{"compound": "amorphous Fe66W15B10C9", "method": "r²SCAN", "remark": "a learned potential made the glass", "harmonic vibrational heat capacity per unit mass at 500 K [J/(g K)]": 0.355, "harmonic vibrational heat capacity per unit mass at 600 K [J/(g K)]": 0.360}
{"compound": "lanthanum-aluminum-oxygen glass (20 at.% La, 20 at.% Al and 60 at.% O)", "system": "Zr_La center", "method": "HSE", "remark": "this method missed its lab check; a learned potential made the glass", "std. dev. over sites, vertical level vs. VBM, 0 → +1 [eV]": 0.37, "std. dev. over sites, vertical level vs. VBM, -1 → 0 [eV]": 0.76}